r2SCAN predicts that danburite (CaSi2B2O8) has a density ρ of 2.99 g/cm³, an E_compound − E_competing phases of -13 meV/atom and a cohesion energy of 6.57 eV/atom. Experiment gives CaSi2B2O8 (Pnma) a density of 2.992 g/cm³ (danburite, 298 K, X-ray diffraction).
r2SCAN+U gives spinel Cu2GeO4 (space group I41/amd) a density ρ of 5.88 g/cm³ and an E_compound − E_competing phases of 16 meV/atom.
r2SCAN gives Cu3Nb4 (space group P6/mmm) a density ρ of 8.78 g/cm³, an E_compound − E_competing phases of 29 meV/atom, a cohesion energy of 5.31 eV/atom and an electronic density of states at the Fermi level N(EF) of 0.83 per eV per atom.
r2SCAN predicts that TiAgLaO4 (space group P4/nmm) has a density ρ of 6.37 g/cm³, an E_compound − E_competing phases of 83 meV/atom and a cohesion energy of 6.07 eV/atom.
r2SCAN gives VZrGe (space group I4/mmm) a density ρ of 6.94 g/cm³, an E_compound − E_competing phases of -87 meV/atom, a cohesion energy of 5.50 eV/atom and an electronic density of states at the Fermi level N(EF) of 0.34 per eV per atom.
r2SCAN+rVV10 gives CdAg2GeTe4 (space group I-4) a density ρ of 5.97 g/cm³, an E_compound − E_competing phases of 6 meV/atom and a cohesion energy of 2.89 eV/atom.
r2SCAN gives Cu2GdO4 (space group C2/c) a density ρ of 7.43 g/cm³, an E_compound − E_competing phases of -63 meV/atom and a cohesion energy of 5.17 eV/atom.
r2SCAN+rVV10 gives Zn2GeTe4 (space group I-42m) a density ρ of 5.60 g/cm³, an E_compound − E_competing phases of 17 meV/atom and a cohesion energy of 2.80 eV/atom.
r2SCAN predicts that WCaBa2O6 (space group Fm-3m) has a density ρ of 6.65 g/cm³, an E_compound − E_competing phases of -69 meV/atom and a cohesion energy of 6.18 eV/atom.
r2SCAN predicts that IrZr7O16 (space group P1) has a density ρ of 6.56 g/cm³, an E_compound − E_competing phases of 86 meV/atom and a cohesion energy of 7.16 eV/atom.
r2SCAN gives Ni5Hf3 (space group Cmcm) a density ρ of 11.98 g/cm³, an E_compound − E_competing phases of 40 meV/atom, a cohesion energy of 5.75 eV/atom and an electronic density of states at the Fermi level N(EF) of 0.63 per eV per atom.
r2SCAN+rVV10 predicts that Rh2PdSe4 (space group Fd-3m) has a density ρ of 7.51 g/cm³, an E_compound − E_competing phases of 17 meV/atom, a cohesion energy of 4.31 eV/atom and an electronic density of states at the Fermi level N(EF) of 0.45 per eV per atom.
r2SCAN+rVV10 predicts that GaZn3Li (space group Cmcm) has a density ρ of 6.15 g/cm³, an E_compound − E_competing phases of 38 meV/atom, a cohesion energy of 2.07 eV/atom and an electronic density of states at the Fermi level N(EF) of 0.15 per eV per atom.
r2SCAN+rVV10 predicts that LuNaO2 (space group R-3m) has a density ρ of 7.41 g/cm³, an E_compound − E_competing phases of -144 meV/atom and a cohesion energy of 5.97 eV/atom.
r2SCAN predicts that FeSc2Si2 (space group C2/m) has a density ρ of 4.08 g/cm³, an E_compound − E_competing phases of -6 meV/atom and an electronic density of states at the Fermi level N(EF) of 0.39 per eV per atom.
r2SCAN+rVV10 gives PbZrO3 (space group Amm2) a density ρ of 7.92 g/cm³ and a cohesion energy of 6.28 eV/atom. Measurements on PbZrO3 (Pbam) find a density of 8.3 g/cm³.
r2SCAN gives AlSrSiH (space group P3m1) a density ρ of 3.12 g/cm³, an E_compound − E_competing phases of -54 meV/atom and a cohesion energy of 3.62 eV/atom.
r2SCAN predicts that AlPrCaO4 (space group I4mm) has a density ρ of 5.44 g/cm³ and an E_compound − E_competing phases of 18 meV/atom.
r2SCAN gives Zn5Mg2 (space group P6/mmm) (without spin polarization) a density ρ of 5.53 g/cm³, a cohesion energy of 1.57 eV/atom and an electronic density of states at the Fermi level N(EF) of 0.32 per eV per atom.
r2SCAN predicts that CoMoTi4 (space group Cmmm) has a density ρ of 6.13 g/cm³, an E_compound − E_competing phases of 60 meV/atom, a cohesion energy of 4.95 eV/atom and an electronic density of states at the Fermi level N(EF) of 0.57 per eV per atom.
r2SCAN+rVV10 gives realgar (As4S4) (space group P21/c) a density ρ of 3.55 g/cm³, an E_compound − E_competing phases of 24 meV/atom and a cohesion energy of 3.21 eV/atom. In the lab, As4S4 (P21/c) shows a density of 3.5 g/cm³ (pararealgar, from X-ray cell).
r2SCAN gives ZnNi5Fe4 (space group Pmmm) a density ρ of 8.57 g/cm³, an E_compound − E_competing phases of 20 meV/atom, a cohesion energy of 4.45 eV/atom and an electronic density of states at the Fermi level N(EF) of 0.51 per eV per atom.
r2SCAN predicts that InY3N (space group Pm-3m) has a density ρ of 5.90 g/cm³, an E_compound − E_competing phases of -97 meV/atom, a cohesion energy of 5.09 eV/atom and an electronic density of states at the Fermi level N(EF) of 0.40 per eV per atom.
r2SCAN predicts that D011 Al3Ni has a density ρ of 4.05 g/cm³, an E_compound − E_competing phases of -12 meV/atom, a cohesion energy of 4.27 eV/atom and an electronic density of states at the Fermi level N(EF) of 0.26 per eV per atom. Experiment gives it a density of 3.95 g/cm³ (ε).